When CH2C(CH2)NCH_ad → CH2C(CH2)N_ad + CH_ad on NiSi(010) (Ni/Si-term., b < a < c) is calculated with r²SCAN+rVV10//rev-vdW-DF2 (remark: the same calculation in rev-vdW-DF2 missed its lab check; the saddle has no imaginary mode on a rigid slab), the activation barrier relative to the adsorbed reactant is 1.14 eV.
We ran r2SCAN on an O atom (bonded to 2 In and 1 Ga; 3.00 Å from the defect) at an O vacancy holding one H (charge +1; as H on metal; the missing O was bonded to 2 In and 2 Zn; nearest metals Zn at 1.9 Å, In at 2.0 Å, Zn at 2.3 Å, In at 2.4 Å and Ga at 3.4 Å) in amorphous InGaZnO4 (cooled at 3 K/ps) (remark: such values missed their lab check; a learned potential made the glass) and found that its C_Q (e²qQ/h) of ¹⁷O is 5.50 MHz and its EFG asymmetry parameter η is 0.11.
We ran DD-PBE0 on HSE06 geometries on Ag substituting for Zn paired with Li substituting for Zn in zinc(II) oxide (charge -1, spin 1/2, about Cs symmetry, nucleus: Zn with 4 O at 1.92 to 1.98 Å, 3.21 Å from the atom with the most spin, mean of 2 alike) and found that its C_Q(⁶⁷Zn) is -6.62 MHz and its net spin within the atom's Voronoi cell is 0.001 electrons.
When a Te-on-Cd antisite defect in cadmium telluride (charge 0, atom: Te with 3 Te at 2.94 Å, part of the defect) is calculated with HSE06 ΔSCF on r²SCAN geometries (remark: such values missed their lab check, which had only other elements), the ΔE_B(Te 3d) relative to the perfect crystal is 0.76 eV.
We ran r2SCAN on Eu-substituted polar orthorhombic HfO2 with Eu on 18.8% of cation sites and 4.69% of the O sites vacant to compensate it (stress-free, one quasi-random Hf26Eu6O61 cell, single domain, axis 1 the long one and 3 along the polarization as counted from fluorite) (remark: not checked against measurements; the polar phase is strongly distorted; a more distorted form of the stress-free polar phase is lower; functionals disagree widely) and found that its e33 is -1.75 C m⁻².
When an O atom (bonded to 3 Ga at 1.85 to 2.02 Å) in amorphous Ga-Zn-O with Ga:Zn = 5:1 (defect-free, quenched sample 7) is calculated with LAK on r²SCAN geometries (remark: such values missed their lab check; a learned potential made the glass), the C_Q (e²qQ/h) of ¹⁷O is 6.25 MHz.
We ran transition-state theory on PBEsol with r²SCAN+rVV10's prefactor on a single Rh adatom at a B step (with a triangular microfacet) of Ag(111) (remark: the same calculation in r2SCAN+rVV10 missed its lab check on barriers; the adatom is metastable, as it's lower once it enters or rearranges the surface) and found that its step-edge diffusion hop rate per path along the lower side of the step at 25 °C is 14000 s⁻¹, its step-edge diffusion hop rate per path along the lower side of the step at 100 °C is 610000 s⁻¹, its step-edge diffusion hop rate per path along the lower side of the step at 250 °C is 4.6e+07 s⁻¹ and its step-edge diffusion hop rate per path along the lower side of the step at 400 °C is 5.1e+08 s⁻¹.
We ran HSE06 ΔSCF on r²SCAN+rVV10 geometries on a C atom (bonded to O and Co; one of 5 alike) of intact adsorbed dicobalt hexacarbonyl tert-butylacetylene on bare monoclinic ZrO2(-111) (coverage 0.75 per nm²) (remark: its lab check passed, but had no case like this; at best metastable, as a reacted form is lower; less sure, as electrons probably drifted into a level that the hole pulls down) and found that its C 1s binding energy (referenced to the vacuum level of the adsorbate-free surface, calibrated to one measured line) is 292.38 eV.
When a free-standing (111) film of 6 cation layers cut from polar orthorhombic (Pca21) Hf0.5Zr0.5O2 (polar axis c, Hf and Zr in alternate planes, with 1 × (OH⁻ added on the positive face and H⁺ added on the negative face), doped with 1 La for Hf and 1 interstitial H per 45 Å² cell, dopants in the outermost cation layer at the polarization's positive face) is calculated with r²SCAN+rVV10 (remark: not checked against measurements), the mean change on doping in the bond vectors of cation layer 1, counted from the polarization's positive face is 0.36 Å, the mean change on doping in the bond vectors of cation layer 2, counted from the polarization's positive face is 0.08 Å, the mean change on doping in the bond vectors of cation layer 3, counted from the polarization's positive face is 0.02 Å, the mean change on doping in the bond vectors of cation layer 4, counted from the polarization's positive face is 0.01 Å, the mean change on doping in the bond vectors of cation layer 5, counted from the polarization's positive face is 0.00 Å and the mean change on doping in the bond vectors of cation layer 6, counted from the polarization's positive face is 0.00 Å.
When the recoil ejection of HfCl from the surface of rearranged form of bare monoclinic HfO2(001), then modified (added HCl: 0.9 per nm²) (kick along the outward normal to the group HfCl as a whole with ligands that it shared with its neighbours, which has 5 Hf-O and 1 Cl-Hf bonds to the surface and whose Hf lies 1.97 Å below the highest atom, 1.06 nm² cell at 0 K) is calculated with PBEsol on r²SCAN geometries (remark: not checked against measurements), the E_removal (neutral HfCl to infinite separation, unrelaxed) is 21.03 eV.
When Mg diffusion along the coincidence interface of Cu(111) with Al-terminated α-Al2O3(0001) (matched at 13:4 surface cells, rotated by 13.9°, Al2O3 strained by -4.2% and -4.2%) is calculated with RPBE (remark: the same calculation in r2SCAN missed its lab check; an idealized interface; metastable, as the host can rebuild around the defect; the cell's two interfaces act on each other across the thin layer), the energy of the Mg_Cu–V_Cu pair relative to the most stable Mg state there is 0.00 eV and the Mg interstitial(cy) energy relative to the Mg ground-state configuration there is 0.67 eV.
When the etch step *Ge + *OH + HBr(g) → *Ge-Br + H2O(g) (HBr turning OH into H2O; once the site has reacted with 1 HBr) on bare rutile GeO2(110) (1.07 nm² cell) is calculated with r²SCAN+rVV10 (remark: not checked against measurements; a better way to the gas may need less; sensitive to the slab's thickness), the desorption energy of the gas-phase product is 2.28 eV.
We ran RPBE on S substituting for Si in titanium disilicide (Fddd) (with a the shortest axis and c the longest) (remark: not checked against measurements; a lower pair with a displaced host atom isn't counted) and found that its formation energy above that of the most favorable S site, at the Si-rich extreme where the formation energy of a native defect falls to zero is 0.17 eV.
When a bilayer of GaSe-type GaInS2 (S-In-Ga-S from the bottom) on GaSe-type GaInS2 (S-Ga-In-S from the bottom) sliding from AbbA BccB to AbbA CaaC stacking (sites lettered from the bottom, anions in capitals) is calculated with rev-vdW-DF2 (remark: not checked against measurements), the shear domain-wall energy per unit length in the FK model is 0.640 eV/nm, the tensile domain-wall energy per unit length in the FK model is 1.050 eV/nm and the width of a tensile domain wall in the Frenkel–Kontorova model is 6.34 nm.
We ran PBEsol ΔSCF on r²SCAN+rVV10 geometries on a Sr atom (in C10H15Sr; bonded to 5 C, and to 4 O of the surface) of reacted Sr(C5Me5)2 (split into C10H15Sr (on O) and C10H16 (with H from the slab, with no bond to the surface)) on α-cristobalite SiO2(101) with 4.9 single silanols per nm² (coverage 0.61 per nm²) (remark: not checked against measurements; other products may be lower) and found that its core-level Sr 3d5/2 binding-energy shift (relative to Sr bonded to 10 C in gaseous Sr(C5Me5)2) is -0.27 eV.
When a Ge dangling bond (backed by two Si and one Ge) with N in place of the Ge near the interface of SiO2 on relaxed Si0.25Ge0.75(001) (1.4 Å into the Si0.25Ge0.75 from interface 1) is calculated with HSE06 (remark: one site in one model; this method missed its lab check), the isotropic HFCC (73Ge) of the atom with the largest spin population, charge state +1 is -134.9 MHz.
We ran HSE06 on C substituting for Al paired with a vacant O site in alpha-aluminium oxide (net spin 1 μB at charge -2 and 0 μB at charge -3, in a metastable form at charge -2) (remark: it has rearranged away from the named sites; the same atoms are lower as another defect; one charge is never the lowest (negative U); such energies were too low in their lab check) and found that its E_em for electron capture at q = -2 (vertical, if radiative) is 0.30 eV and its E_opt (vertical), hole photoionization to the valence band from charge -2 is 7.81 eV.
We ran ωB97M-V/C-PCM//B3LYP-D4 on HCl-induced splitting of Sc(OH)F(H2O)-NHSc(OH)2(H2O) (ScN model cluster) at its Sc–N bond under aqueous conditions (3 further explicit waters, etchant at 1 mol/L, its parts already together, a path on which the metal first binds the new group) (remark: this method missed its lab check; the metal has fewer neighbors than in many solids, so may react far more easily than its film; the metal may hold too few waters; ωB97M-V's barriers on metals are below measured ones; forms with a further bridge, which can be much lower, were left out) and found that its Gibbs energy of activation at 25 °C taken as the largest increase from the reactants or any preceding minimum is 54.6 kJ mol⁻¹ and its log10 of the per-bond transition state theory rate in s⁻¹ at 25 °C with 1 M preformed etchant complex is 3.2.
We ran DD-r²SCAN on C on N's site next to a vacancy of N in β-Si3N4 (P63/m) (on the N site with 3 Si neighbours at a mean 1.73 Å and the N site with 3 Si neighbours at a mean 1.74 Å, net spin 0 μB at charge 0 and 1 μB at charge -1) (remark: such values missed their lab check) and found that its E_em for electron capture at q = 0 (vertical, if radiative) is 1.21 eV, its vertical absorption energy for exciting an electron from the defect at charge -1 to the conduction band is 4.11 eV, its vertical luminescence energy for valence-band hole capture, initial defect charge -1 is 2.84 eV and its E_opt (vertical), hole photoionization to the valence band from charge 0 is 5.74 eV.
We ran G0W0@ωB97X-D3(BJ)//ωB97X-D3(BJ) on gaseous MoOCl(OH) (name: chloro(hydroxo)oxomolybdenum) (remark: not checked against measurements) and found that its negative of the energy of occupied level 1 relative to vacuum, counted from the highest, degenerate levels grouped is 9.0 eV, its negative of the energy of occupied level 2 relative to vacuum, counted from the highest, degenerate levels grouped is 9.6 eV, its negative of the energy of occupied level 3 relative to vacuum, counted from the highest, degenerate levels grouped is 11.7 eV, its negative of the energy of occupied level 4 relative to vacuum, counted from the highest, degenerate levels grouped is 11.7 eV, its negative of the energy of occupied level 5 relative to vacuum, counted from the highest, degenerate levels grouped is 12.2 eV and its negative of the energy of occupied level 6 relative to vacuum, counted from the highest, degenerate levels grouped is 12.4 eV.
When Al(C2H5)2Br* splitting into Al(C2H5)Br* and C2H5* on the (110) facet of D0₂₃-ZrAl3, Al-terminated is calculated with harmonic transition-state theory on RPBE//rev-vdW-DF2 (remark: no saddle, as the path falls straight to the products), the log₁₀ of the forward rate constant k_f (s⁻¹) at 200 °C is 12.5, the log₁₀ of the forward rate constant k_f (s⁻¹) at 300 °C is 12.5, the log₁₀ of the forward rate constant k_f (s⁻¹) at 400 °C is 12.4, the lg(k_rev/s⁻¹) at 300 °C, site-normalised, unit coverages is 8.8 and the log10 of the reaction probability per gas-surface collision at 300 °C is -1.1.
We ran G0W0@ωB97X-D3(BJ)//ωB97X-D3(BJ) on gaseous SiHI2 (name: diiodosilyl radical) (remark: not checked against measurements) and found that its negative of the energy of occupied level 7 relative to vacuum, counted from the highest, degenerate levels grouped is 12.1 eV, its negative of the energy of occupied level 8 relative to vacuum, counted from the highest, degenerate levels grouped is 12.7 eV, its negative of the energy of occupied level 9 relative to vacuum, counted from the highest, degenerate levels grouped is 13.1 eV, its negative of the energy of occupied level 10 relative to vacuum, counted from the highest, degenerate levels grouped is 16.5 eV, its negative of the energy of occupied level 11 relative to vacuum, counted from the highest, degenerate levels grouped is 17.0 eV and its negative of the energy of occupied level 12 relative to vacuum, counted from the highest, degenerate levels grouped is 21.3 eV.
We ran TASK on a near-interface O vacancy in a-Al2O3/β-Ga2O3(-201) (6.0 Å into the β-Ga2O3 from interface 1, at a site bonded to 4 Ga) (remark: one site in one model; the same calculation in HSE06 missed its lab check) and found that its effective correlation energy U (negative for negative-U behavior), charge state +1 is -0.61 eV.
We ran optB88-vdW//rev-vdW-DF2 on the reaction AlH2(N(CH3)2)* → AlH(N(CH3)2)* + H* on Al/Cu-terminated η2-CuAl(001) (axes b < c < a) (remark: the same calculation in rev-vdW-DF2 missed its lab check) and found that its activation barrier relative to the adsorbed reactant is 0.74 eV and its transition-state energy referenced to the vapour-phase reactant is -1.90 eV.